Computed values

[optB88-vdW//rev-vdW-DF2] step in which adsorbed CH2CCH and adsorbed O react to give adsorbed CH2CC and adsorbed OH on Mo(111) (remark: not checked against measurements): reaction energy (each species adsorbed separately) = 0.25 eV
[r2SCAN+rVV10//rev-vdW-DF2] the reaction CH3O* → HCHO* + H* on Si-terminated tetragonal MoSi2(112) (remark: not checked against measurements): reaction energy (each species adsorbed separately) = 0.31 eV
[rev-vdW-DF2//r2SCAN+rVV10] W (110), bare, reaction [C2H5O]* + HfI4 → I* + [C2H5O]HfI3 at a full inhibitor layer of ethanol (bound by EtOH → C2H5O* + ½ H2; 6.7 per nm²), slab cell with a surface area of 1.48 nm² (remark: not checked against measurements; the separated products may be too high): reaction energy (from the separated reactants to the separated products) = -1.08 eV
[optB88-vdW//rev-vdW-DF2] the reaction Me-amd* + HCOOH* → HMe-amd* + HCOO* on Ru(0001), HMe-amd: N,N'-dimethylacetamidine, Me-amd: N,N'-dimethylacetamidinate (remark: not checked against measurements): reaction energy (each species adsorbed separately) = -0.71 eV
[r2SCAN+rVV10//rev-vdW-DF2] NH3* dissociation to NH2* + H* on Si-terminated PtSi(011) (cell axes ordered b < a < c) (remark: not checked against measurements): reaction energy (each species adsorbed separately) = -0.75 eV
[optB88-vdW//rev-vdW-DF2] the reaction Co(tmeda)Cl* → CoCl* + tmeda* on Al/Co-terminated CoAl(110), tmeda: tetramethylethylenediamine (remark: this method puts whole depositions too far uphill; the program warned about an electronic state): reaction energy (each species adsorbed separately) = 0.15 eV
[HSE06-D3(BJ)//r2SCAN+rVV10] amorphous WO3 with an OH density of 4.1 nm⁻², as a model of native W oxide, reaction O-H* + Hf(NMe2)4 → O-Hf(NMe2)3* + HNMe2 (Hf(NMe2)4 = tetrakis(dimethylamido)hafnium) at a full inhibitor layer of (dimethylamino)trimethylsilane (bound by SiMe3(NMe2) + H* → SiC3H9* + C2H7N; 2.7 per nm²), less one molecule per cell,, slab cell with a surface area of 1.46 nm² (remark: not checked against measurements; its electronic state is in doubt; may be too low, as electrons probably enter the slab's coarsely sampled conduction band; one patch of a glass that a learned potential made): reaction energy (from the separated reactants to the adsorbed products) = -0.26 eV, reaction energy (from the separated reactants to the separated products) = -0.17 eV
[r2SCAN+rVV10//rev-vdW-DF2] NH2N(a) → NH2(a) + N(a) on the Ir(211) facet (remark: not checked against measurements): reaction energy (each species adsorbed separately) = -1.74 eV
[RPBE//rev-vdW-DF2] SiF2* dissociation to SiF* + F* on Si-terminated RhSi(011), a MnP-type structure indexed with b < a < c (remark: not checked against measurements): reaction energy (each species adsorbed separately) = -0.07 eV
[HSE06-D3(BJ)//r2SCAN+rVV10] Si0.5Ge0.5(100)-(2×1), with one Cl on each dimer atom, reaction Cl* + AsH3 → AsH2* + HCl, 1.22 nm² cell (remark: not checked against measurements; one random arrangement of the alloy): reaction energy (from the separated reactants to the adsorbed products) = 0.10 eV, reaction energy (from the separated reactants to the separated products) = 0.12 eV, desorption energy of the gaseous product = 0.01 eV
[optB88-vdW//rev-vdW-DF2] reaction cyclo[CH2CHCHCHCHCH]* → C6H6* + H* on Al-terminated RuAl(100) (remark: not checked against measurements): reaction energy (each species adsorbed separately) = -0.11 eV
[HSE06-D3(BJ)//r2SCAN+rVV10] otherwise H-terminated Ge(001)-(2×1), reaction SiH2* → Si* + H2(g) (elimination from an adsorbed fragment; the group's H leaves with one of its own H atoms) bridging neighbouring atoms of two dimers in one row (Ge and Ge), lateral cell area of 2.56 nm² (remark: not checked against measurements): reaction energy (to the separated products) = 1.27 eV, reaction energy (to the adsorbed products, before desorption) = 1.23 eV, desorption energy of the gaseous product = 0.04 eV
[optB88-vdW//rev-vdW-DF2] O2(ad) → 2 O(ad) on Rh(111) (EtCp precoverage: 1.9 nm⁻²), lateral cell area: 1.57 nm² (remark: not checked against measurements): reaction energy (each species adsorbed separately) = -2.34 eV
[RPBE//rev-vdW-DF2] reaction Ti(N(CH3)2)(NH2)* → Ti(HN(CH3)2)(NH)* on N/Ti-terminated TiN(100) (remark: this method puts whole depositions too far uphill): reaction energy (each species adsorbed separately) = 0.83 eV
[r2SCAN+rVV10] Si44N62H26 model of a-SiN:H with 20% hydrogen content, reaction Si-N + H2O → Si-OH + H-N of one molecule with one Si-N bond, lowest among the bonds of this kind examined (remark: this method missed its lab check on reaction energies; the glass is a bond-switching model; includes a lasting rearrangement of the glass): reaction energy (from the free gas and the empty glass, negative if favourable) = -1.56 eV
[optB88-vdW//rev-vdW-DF2] reaction Ni(tmeda)* → Ni* + tmeda* on Al/Ni-terminated NiAl(110), tmeda: tetramethylethylenediamine (remark: this method puts whole depositions too far uphill): reaction energy (each species adsorbed separately) = 0.51 eV
[rev-vdW-DF2//r2SCAN+rVV10] hydroxylated α-cristobalite SiO2(101) with 4.9 single silanols per nm², reaction O-Ru(EtCp)* + O3 → O-Ru(EtCpO3)* (oxidant's insertion; following O-H* + Ru(EtCp)(dmpd) → O-Ru(EtCp)* + Hdmpd; the grafted Ru is bonded to one O and one OH of the surface; dmpd = 2,4-dimethylpentadienyl), lateral cell area of 1.63 nm² (remark: not checked against measurements): reaction energy (from the separated reactants to the product) = -0.83 eV
[HSE06-D3(BJ)//r2SCAN+rVV10] amorphous Si3N4, surface groups: 4.3 NH2/nm² + 4.3 NH/nm², reaction N-H* + Ru(EtCp)2 → N-Ru(EtCp)* + EtCpH (Ru(EtCp)2 = bis(ethylcyclopentadienyl)ruthenium) at a full inhibitor layer of acetic acid (bound by AcOH + NH2* → C2H3O2* + NH3; 4.3 per nm²), less one molecule per cell,, slab cell with a surface area of 1.16 nm² (remark: not checked against measurements; its edge-sharing tetrahedra may be unusually reactive; one patch of a glass that a learned potential made; the slab has a lower form): reaction energy (from the separated reactants to the adsorbed products) = 1.51 eV
[r2SCAN+rVV10//rev-vdW-DF2] surface reaction cyclo[CH(SiCl)CHCHCHCH]* → cyclo[CH(Si)CHCHCHCH]* + Cl* over the Si-terminated (111) plane of NiSi2 (remark: not checked against measurements): reaction energy (each species adsorbed separately) = -0.07 eV
[r2SCAN+rVV10] fluorinated monoclinic ZrO2(-111), with 18.0 F per nm², ligand transfer F* + BCl3 → Cl* + BFCl2, which hands Cl to a top Zr atom (originally bonded to 5 F and 3 O; already with 2 Cl in place of as many F), 1.33 nm² cell (remark: not checked against measurements; a surface atom is also pulled from its site; the starting surface has a lower form; the surface is metastable, as it has a lower form): reaction energy (from the separated reactants to the separated products) = 0.16 eV, reaction energy (from the separated reactants to the adsorbed products, before desorption) = -0.29 eV, desorption energy of the gaseous product = 0.45 eV
[ωB97M-V//r2SCAN+rVV10] amorphous HfO2 surface with an OH density of 6.7 nm⁻², reaction O-H* + Ru(EtCp)2 → O-Ru(EtCp)* + EtCpH (Ru(EtCp)2 = bis(ethylcyclopentadienyl)ruthenium) at a full inhibitor layer of butanethiol (bound by BuSH + OH* → C4H9S* + H2O; 3.3 per nm²), less one molecule per cell,, slab cell with a surface area of 1.19 nm² (remark: not checked against measurements; one patch of a glass that a learned potential made): reaction energy (from the separated reactants to the adsorbed products) = 0.41 eV, reaction energy (from the separated reactants to the separated products) = 2.01 eV
[rev-vdW-DF2] elementary step CH3CCHC(CH2)O* → CH3CCHCCH2* + O* at the Ni/Si-terminated (111) surface of NiSi (remark: not checked against measurements): reaction energy (each species adsorbed separately) = -1.31 eV
[HSE06-D3(BJ)//r2SCAN+rVV10] otherwise bare Si(001)-(2×1), reaction Ge2H5* → GeH2* + GeH3* (decomposition of an adsorbed fragment; the group's GeH3 moves to a surface Si atom that is bonded to its site, and its Ge atom bonds to a surface Si atom that is bonded to its site) at neighbouring atoms of two dimers in one row (Si-Ge2H5 and Si-H), lateral cell area of 2.36 nm² (remark: not checked against measurements): reaction energy (to the product, at the best site found) = -1.08 eV
[RPBE//rev-vdW-DF2] the reaction Ta(CH3O)5* → Ta(CH3O)4* + CH3O* on Al-terminated Al3Ta(110) (remark: this method puts whole depositions too far uphill): reaction energy (each species adsorbed separately) = -0.06 eV
[HSE06-D3(BJ)//r2SCAN+rVV10] OH-covered Cu2O(100) (5.6 bridging OH per nm²), a model for native Cu oxide, reaction O-H* + butanal → O-(butanal·H)*, slab cell with a surface area of 1.43 nm² (remark: not checked against measurements): reaction energy (from the separated reactants to the adsorbed products, with the surface annealed) = -1.07 eV
[optB88-vdW//rev-vdW-DF2] reaction cyclo[CH2CH2CH2CH2CH2]* → cyclo[CH2CH2CH2CH2CH]* + H* on Si-terminated TiSi(210) (axes b < c < a) (remark: not checked against measurements): reaction energy (each species adsorbed separately) = 0.47 eV
[r2SCAN+rVV10//rev-vdW-DF2] AlH2(a) → AlH(a) + H(a) on the Pt(111) facet (remark: this method puts whole depositions too far uphill; a bond is so stretched that an adsorbate may be little more than its pieces): reaction energy (each species adsorbed separately) = -0.47 eV
[r2SCAN+rVV10//rev-vdW-DF2] the reaction IrF6* + Al* → IrF5* + AlF* on Al/Ir-terminated IrAl(110) (remark: this method puts whole depositions too far uphill; the surface itself rearranges): reaction energy (each species adsorbed separately) = -3.68 eV
[r2SCAN+rVV10//rev-vdW-DF2] the reaction CHC(C)C* → CCC* + CH* on Ni(111) (remark: not checked against measurements): reaction energy (each species adsorbed separately) = -0.54 eV
[rev-vdW-DF2] CH3N(C)CCHN(CH2)CH2* → CH2N(CH2)CHC* + CH3NC* on Ni-terminated δ-Ni2Si(100) (b < a < c) (remark: not checked against measurements): reaction energy (each species adsorbed separately) = -0.17 eV
[rev-vdW-DF2] the reaction SiBrI2* → SiI2* + Br* on Si/Ti-terminated C54-TiSi2(131) (axes a < b < c) (remark: not checked against measurements): reaction energy (each species adsorbed separately) = -0.39 eV
[optB88-vdW//rev-vdW-DF2] elementary step CH3CHCH* → CH3CCH* + H* at the Hf/N-terminated (100) surface of HfN (remark: not checked against measurements; the program warned about an electronic state): reaction energy (each species adsorbed separately) = 0.24 eV